DFT results

r2SCAN gives the H_i defect in cubic BAs [F-43m, No. 216] a closest hydrogen–boron distance, charge state +1 of 1.24 angstrom and a closest hydrogen–boron distance, charge state -1 of 1.22 angstrom.
HSE06 gives the H_N defect in c-BN a closest hydrogen–boron distance, charge state +2 of 1.68 angstrom, a H dopant offset from the lattice site at q = +2 of 0.07 angstrom, a closest hydrogen–boron distance, charge state +1 of 1.23 angstrom, a H dopant offset from the lattice site at q = +1 of 0.48 angstrom, a closest hydrogen–boron distance, charge state 0 of 1.11 angstrom and a H dopant offset from the lattice site at q = 0 of 0.68 angstrom.